Calculated properties

harmonic transition-state theory on rev-vdW-DF2 predicts that the reaction CH3CH* → CH3* + CH* on Rh(100) (remark: this method missed its lab check on barriers) has a log10(kf/s⁻¹) at 200 °C of 3.2, a log10(kf/s⁻¹) at 300 °C of 5.0, a log10(kf/s⁻¹) at 400 °C of 6.2 and a log10 of the reverse rate constant in s⁻¹ at 300 °C, per site at unit coverages of 0.3.
TASK on r²SCAN geometries gives Si (Fd-3m) with Zn on 3.12% of the Si sites (1.5×10²¹ cm⁻³) (periodic array of neutral dopants, at the undoped r2SCAN lattice, no spin-orbit coupling) (remark: not checked against measurements; the band is ill-defined at some k-points; the Fermi level is uncertain) an εv − εF of 0.727 eV and an εc − εF of 1.454 eV.
DFT-PBEsol predicts that the band of the umbrella of CH3 bonded to O (3 modes per cell) at the reacting site before the step O-Hf(OMe)3* + H2S → O-Hf(OMe)2(SH)* + MeOH (earlier: Hf(OMe)4 monomer binds at O-H and loses OMe as MeOH) on α-cristobalite SiO2(101) with 4.9 single silanols per nm² (1.6 nm² cell) (remark: not checked against measurements; rough, from few k-points) has a total in-plane IR intensity per cell (both components added) of 4.0 km/mol.
HISS predicts that P on Si's site with added H near the interface of pseudomorphic Si0.5Ge0.5 on Si(001) (3.4 Å into the Si from interface 1) (remark: one site in one model; one charge is only metastable; the passivant doesn't stay bonded at the defect; its depth differs with its charge; the same calculation in HSE06 missed its lab check) has an Et − Ev (+1/0), Si₀.₅Ge₀.₅ of -0.08 eV.
HSE06 on r²SCAN geometries gives an O atom (bonded to 4 In; 3.38 Å from the defect) at interstitial H (charge +1; as a hydroxyl; nearest metals Ga at 2.5 Å, In at 2.5 Å, In at 2.6 Å, In at 2.6 Å and In at 3.1 Å) in amorphous indium gallium oxide with an atomic In:Ga ratio of 3:1 (remark: such values missed their lab check; a learned potential made the glass) a NQCC C_Q for ¹⁷O of 2.68 MHz.
DFT-r2SCAN predicts that Ge_Hf near the a-HfO₂/a-InGaZn₄O₇ interface (interface 1, depth 1.1 Å into a-HfO₂, 5 oxygen neighbors) (remark: one site in one model; the glass itself may hold the carrier; includes a wider rearrangement of the stack; involves a charge at which the stack's own anions bond to each other; the same calculation in HSE06 missed its lab check) has a (+2/0) charge transition level above the a-InGaZn₄O₇ VBM of 0.21 eV.
RPBE on rescaled rev-vdW-DF2 geometries gives inward migration of atomic oxygen at the (101̄0) surface of ruthenium (O overlayer of areal density 10.1 nm⁻² (7 atoms per cell), most weakly held atom penetrating from its optimal site on the surface to its optimal site no more than 2.15 Å beneath it, remainder left adsorbed) (remark: not checked against measurements; a lower route may have been missed; the saddle leads to a state with another adatom moved) an Ea (overall, without ZPE) of 2.79 eV.
DFT-r2SCAN predicts that a junction of two fcc Cu(111) electrodes with 28.6 O atoms per nm² between them (layers from bottom to top, close-packed rows in parallel, the two leads related by a twin) (remark: an idealized interface; a lower structure may exist) has an areal Bader charge density of the O of -32.5 e/nm².
DFT-r2SCAN gives Ru substituting for Cu at the coincidence interface of Al-terminated θ-CuAl2(001) with Ta-terminated WC-type TaN(0001) (one solute atom per 1.08 nm², matched at 3:15 surface cells, rotated by 15°, TaN strained by 0.1% and -3.7%) (remark: not checked against measurements; an idealized interface, with no sites tried inside the TaN) a segregation energy at the most stable site, relative to a substitutional site in bulk CuAl₂ (negative = favorable segregation) of -0.68 eV.
r²SCAN+rVV10 predicts that a free-standing (100) slab of tetragonal (P42/nmc) Hf₀.₅Zr₀.₅O₂ with 8 cation layers (top and bottom each with 1 NH instead of O per 37 Å² cell, alternating atomic layers of Hf and Zr, (hkl) in the 3.6 × 3.6 × 5.2 Å setting) (remark: not checked against measurements; it may have no barrier to the lower form; only metastable) has an avg. bond length of surface O (CN = 3) of 2.15 angstrom, a Bader partial charge averaged over surface oxygen atoms bridging 3 cations of -1.33 e, an average M–OH bond length for surface OH coordinated to 2 cations of 2.30 angstrom and a mean Bader charge qB of surface OH species shared by 2 metal centres of -0.74 e.
HSE06 on r²SCAN+rVV10 geometries predicts that polar orthorhombic (Pca21) Hf0.5Zr0.5O2 with Sr on 3.12% of the cation sites and compensating vacancies on 1.56% of the O sites ((001) film at +2% biaxial strain, one quasi-random Zr16Hf15SrO63 cell, uniform polarization reversal through the tetragonal structure) (remark: not checked against measurements; the band's highest image may be no saddle; the tetragonal structure is no minimum here, so the path may pass by others) has a barrier height for polarization switching of 51.0 meV per formula unit.
LAK ΔSCF on r²SCAN geometries gives a Zn atom (neighbours O at 1.93, 1.94 and 2.00 Å; H at 1.69 Å; nearest metal Ga at 2.90 Å; 1.69 Å from the defect) at interstitial H (charge -1; as H on metal; nearest metals Zn at 1.7 Å, Ga at 1.8 Å, Ga at 2.7 Å, Zn at 2.8 Å and Zn at 3.0 Å) in amorphous gallium zinc oxide with an atomic Ga:Zn ratio of 1:2 (remark: not checked against measurements; a learned potential made the glass; usually not the lowest form at this charge; includes a lasting rearrangement of the glass; without the cell's charged background, about 0.2 eV higher per unit of positive charge) a core-electron binding energy shift ΔCEBE of Zn 2p from the Zn mean in the defect-free film of -0.03 eV.
HSE06-D3(BJ)//r²SCAN+rVV10 predicts that the ligand transfer O* + CCl4 → O-CCl3* + Cl*, which hands Cl to a top Ni atom (originally bonded to 5 O) on clean NiO(100) surface (in-plane supercell area: 1.38 nm2) (remark: not checked against measurements) has an initial-state adsorption energy E_ads (negative values indicate binding) of -0.74 eV and a reaction energy from the separated reactants to the product, at the best site found of -1.62 eV.
r²SCAN+rVV10 gives a shorted capacitor of polar (Pca21) Hf0.5Zr0.5O2 (001) between Mo(110) electrodes (8 cation planes thick, ordered alloy, bcc Mo strained to fit the film, abrupt single-domain model, polarization counted from cubic fluorite, with Ti in place of the metal of the electrode's first plane at its top interface, polarized away from the top interface, at the interface that the polarization points toward) (remark: not checked against measurements) an interplanar distance from the film's interfacial cation layer to the nearest electrode plane of 2.55 angstrom, an electrode rumpling (first atomic layer) of 0.36 angstrom, a net Bader charge on the half of the electrode adjacent to the interface of 0.14 e/nm², an average Bader charge per O atom in the film's outermost O layer of -1.26 e and a greatest out-of-plane protrusion of the film's O atoms past its interfacial cation layer of 1.12 angstrom.
PBE0-D3(BJ)/SMD//B3LYP-D4 with 12 explicit outer waters predicts that the [CeF₂(H₂O)₆]²⁺/[CeF₂(H₂O)₆]⁺ couple in aqueous solution (remark: the method's mean absolute error on like measurements is 0.19 V) has a standard reduction potential E° versus the standard hydrogen electrode of 1.72 V.
RPBE//rev-vdW-DF2 predicts that the decomposition of surface-bound CHCHCCH to surface-bound CHCCHC and hydrogen adatom on Ir(100) has an activation energy from the adsorbed reactant of 0.87 eV.
LAK on r²SCAN geometries predicts that a Zn atom (bonded to 5 O; to 4 O without the defect; 3.73 Å from the defect) at interstitial H (charge -1; as a hydroxyl; nearest metals Zn at 2.4 Å, Zn at 2.4 Å, Zn at 2.4 Å, Zn at 2.4 Å and In at 2.5 Å) in amorphous indium zinc oxide with an atomic In:Zn ratio of 1:2 (remark: such values missed their lab check; a learned potential made the glass; it may ionize in a larger cell; metals trap two of the electrons, and in HSE06 such forms are almost never as stable as charge +1) has a C_Q (e²qQ/h) of ⁶⁷Zn of -21.8 MHz.
DFT-r2SCAN gives amorphous Ga-Sn oxide (Ga:Sn = 1:1) (remark: a learned potential made the glass; not checked against measurements) a P(CN = 2) for O of 7 %, a P(CN = 3) for O of 87 % and a P(CN = 4) for O of 6 %.
DFT-r2SCAN predicts that an O atom (bonded to 1 In and 2 Ga; 2.52 Å from the defect) at an O vacancy with one H 2.1 Å away (charge -1; as H on metal; the missing O was bonded to 2 Ga and 1 Zn; the metals nearest to the vacant site are Ga at 1.4 Å, Ga at 1.4 Å, Zn at 1.9 Å, Ga at 3.8 Å and In at 3.8 Å) in InGaZnO₄ (amorphous, low density, 5.24 g/cm³) (remark: not checked against measurements; a learned potential made the glass; metals trap two of the electrons, and in HSE06 such forms are almost never as stable as charge +1; without the cell's charged background, about 0.2 eV higher per unit of positive charge; with the core hole its sign may differ) has an initial-state O 1s core-level shift (CLS) from the mean O binding energy in the defect-free film of -0.18 eV and a ΔEB(O 1s, initial state) with respect to the same site in the defect-free cell of -0.22 eV.
DD-RSH-CAM predicts that a substitutional Be impurity at the Al site in monoclinic Al₇BN₈ in Cm (ordered alloy, Wyckoff position 4b, coordinated by 4 N at an average distance of 1.90 Å) has a nearest-neighbor Be-N distance (charge state +3) of 1.56 angstrom, a Be off-site displacement, q = +3 of 0.46 angstrom, a nearest-neighbor Be-N distance (charge state +2) of 1.63 angstrom, a Be off-site displacement, q = +2 of 0.23 angstrom, a nearest-neighbor Be-N distance (charge state +1) of 1.68 angstrom and a Be off-site displacement, q = +1 of 0.11 angstrom.
DFT-r2SCAN gives a Mo atom (bonded to 1 N at 2.08 Å and 9 Mo at 2.60 to 3.19 Å; bonded to the added N; in the electrode's outer plane) at N on O's site (1.4 Å outside the electrode's outer plane) in a stack of Mo(110)-electrode/monoclinic HfO₂(010)/Mo(110)-electrode structure (remark: one small model of the interface) a ground-state Bader charge of Mo of 0.11 e.
RPBE on r²SCAN geometries predicts that vacancy-mediated migration of Pt in trigonal V₂N (divanadium nitride) in P3̄1m (substituting for V, as a complex with a vacant V site) (remark: not checked against measurements; activation energies built on it missed their lab check) has a migration energy in the (001) plane of 2.52 eV, an upper-bound activation energy for migration in three dimensions of 2.64 eV and a highest saddle-point energy for solute jumps, relative to the most stable solute–vacancy pair of 1.22 eV.
DFT-r2SCAN gives Bi migration by the vacancy mechanism in ZrN in Fm-3m (on N's site, paired with a vacancy of N) (remark: not checked against measurements; activation energies built on it missed their lab check) an Em (3D) of 3.06 eV and a highest saddle-point energy for solute jumps, relative to the most stable solute–vacancy pair of 2.58 eV.
DFT-PBEsol gives diffusion of the interstitial H along the coincidence interface of B20 CoSi(001) with Ti-terminated TiN(111) (periodic interface cell with 6:15 surface cells, 0° between the lattices, TiN strain 1.5% × -2.4%) (remark: the same calculation in r2SCAN missed its lab check; an idealized interface; not relaxed in its magnetic state; the interface was relaxed in a higher electronic state) an energy of the defect at the boundary minus that of the same defect in bulk CoSi of -1.05 eV.
r²SCAN ΔSCF on r²SCAN+rVV10 geometries gives a surface Ta atom (bonded to 10 Ta, and to 5 C of the adsorbate; level with the adsorbate-free surface's top heavy atom) beside intact adsorbed HfCp(NMe2)3 on bare Ta(110) (coverage 0.81 per nm²) (remark: its lab check passed, but had no case like this; partly dissociated, with a bond stretched by over 18%) a Ta 4f7/2 BE (vs. EF, one-point calibration to experiment) of 22.12 eV, a ΔEB(Ta 4f7/2) relative to the substrate line of 0.56 eV, an initial-state Ta 4f7/2 chemical shift referenced to the substrate signal of 0.50 eV and a final-state component of the Ta 4f7/2 CLS (referenced to the substrate line) of 0.06 eV.
DFT-r2SCAN gives a substitutional vanadium impurity at the Y site in C-type yttria (yttrium site having 6 oxygen neighbours, mean distance 2.28 Å, excess of spin-up over spin-down worth 1 μB at charge +1 and 2 μB at charge 0) (remark: such values missed their lab check) a lattice relaxation energy in charge state +1, starting from the relaxed structure of charge state 0 of 1.04 eV, a HR factor, q = +1, starting at the q = 0 geometry of 17, a ħΩ (charge +1, +1/0 configuration coordinate) of 56 meV, a lattice relaxation energy in charge state 0, starting from the relaxed structure of charge state +1 of 1.09 eV, a HR factor, q = 0, starting at the q = +1 geometry of 19 and a ħΩ (charge 0, +1/0 configuration coordinate) of 52 meV.
DFT-HSE06 predicts that Ta on Al's site in alpha-Al2O3 in R-3c (neutral, 2 unpaired electrons) (remark: the force constants are rough) has a Ta–O stretching force constant for the nearest O atom of 13.8 eV/Å², a Ta–O stretching force constant for the 2nd nearest O atom of 14.7 eV/Å², a spring constant for stretching between tantalum and the 3rd closest oxygen atom of 12.1 eV/Å², a spring constant along the line from tantalum to the 4th closest oxygen atom of 8.9 eV/Å², a spring constant along the line from tantalum to the 5th closest oxygen atom of 8.0 eV/Å² and a spring constant along the line from tantalum to the 6th closest oxygen atom of 11.1 eV/Å².
rev-vdW-DF2//r²SCAN+rVV10 predicts that the etch step (*N)2SiF2 + HF(g) + HF(g) → (*N)SiF3 + *NH + HF(g) (HF breaking the Si-N back bond, with a second HF as the proton's relay; once the site has reacted with 1 HF) on amorphous Si₃N₄ with NH₂ and NH surface densities of 4.3 and 4.3 nm⁻² (Si site, starting coordination 2 F (1.59, 1.60 Å) + 2 N (1.71, 1.73 Å), rupture of the 1.71 Å bond, lateral cell area 1.16 nm²) (remark: r2SCAN+rVV10 missed its lab check on barriers; a higher saddle may lie on the way; its edge-sharing tetrahedra may be unusually reactive; one patch of a glass that a learned potential made; one site of one small amorphous model; the surface is metastable, as it has a lower form) has a saddle-point energy relative to the separated-reactant asymptote of -0.38 eV and a reverse activation energy relative to the adsorbed products of 0.97 eV.
transition-state theory with Eckart tunneling on ωB97M-V//ωB97X-D3(BJ) gives the protolytic elimination of CH₄ from Al(CH₃)ClI + HI to form AlClI₂ in the gas phase (remark: this method missed its lab check on rates) a log10(k∞/cm³ molecule⁻¹ s⁻¹) at 100 °C of -18.4, a log10(k∞/cm³ molecule⁻¹ s⁻¹) at 200 °C of -17.5, a log10(k∞/cm³ molecule⁻¹ s⁻¹) at 300 °C of -16.9 and a log10(k∞/cm³ molecule⁻¹ s⁻¹) at 400 °C of -16.4.
DFT-r2SCAN gives an O atom (bonded to 2 In and 2 Zn; 3.06 Å from the defect) at interstitial H (charge -1; as a hydroxyl; nearest metals Ga at 2.5 Å, Zn at 2.5 Å, In at 3.0 Å, In at 3.0 Å and Ga at 3.0 Å) in amorphous In-Ga-Zn-O (In:Ga:Zn = 1:3:6) (remark: not checked against measurements; a learned potential made the glass; it may ionize in a larger cell; metals trap two of the electrons, and in HSE06 such forms are almost never as stable as charge +1; without the cell's charged background, about 0.2 eV higher per unit of positive charge; with the core hole its sign may differ) an initial-state O 1s core-level shift (CLS) from the mean O binding energy in the defect-free film of -0.26 eV and a ΔEB(O 1s, initial state) with respect to the same site in the defect-free cell of 0.09 eV.
ωB97M-V//ωB97X-D3(BJ) gives an intermediate of the gas-phase ligand exchange Cu(iPr-amd) + Al(N(CH3)2)3 → Cu(N(CH3)2) + Al(N(CH3)2)2(iPr-amd) (singlet, with both the old and the new bonds; iPr-amd: N,N'-diisopropylacetamidinate) (remark: not checked against measurements) a ΔH(298 K) relative to separated reactants of -253.5 kJ/mol.
HSE06 on r²SCAN geometries gives a metal with a share of the trapped electrons at interstitial H (charge -1; with two electrons trapped on metals) in amorphous indium gallium oxide with an atomic In:Ga ratio of 1:2 (remark: such values missed their lab check; a learned potential made the glass; some sites aren't minima in HSE06; most sites include a lasting rearrangement of the glass; most sites are probably less stable than at charge +1) a mean absolute ⁷¹Ga NQCC (C_Q) across 19 sites where that atom is Ga of 23.6 MHz, a ⁷¹Ga QCC magnitude (C_Q), min. of 19 sites where the metal is Ga of 13.3 MHz, a ⁷¹Ga nuclear quadrupole coupling constant C_Q (largest absolute value, 19 sites with Ga in that position) of 38.4 MHz and a ⁷¹Ga NMR C_Q magnitude spread (1σ, 19 sites where that atom is Ga) of 8.4 MHz.